DFT results

Q: What does r2SCAN give for Ge migration by the vacancy mechanism in rutile SnO2 (P42/mnm) (path: the lowest for long-range travel, on Sn's site, paired with a vacancy of Sn, charge -4) (remark: depends on the cell's size; a rival form or path lies close; not checked against measurements)?
A: The minimum eigenvalue of ΔP$_{ij}$ = P$_{ij}$(saddle) − ⟨P$_{ij}$(ground state)⟩, averaged over orientations, P being the elastic dipole tensor (positive for expansion) is 3.3 eV, the ΔP$_{2}$ (ΔP$_{1}$ ≤ ΔP$_{2}$ ≤ ΔP$_{3}$), principal values of the saddle-point elastic dipole minus the orientation-averaged ground-state dipole, positive = expansive is 14.9 eV and the highest principal value of the activation elastic dipole tensor (saddle point minus orientation-averaged ground state, positive for expansion) is 20.9 eV.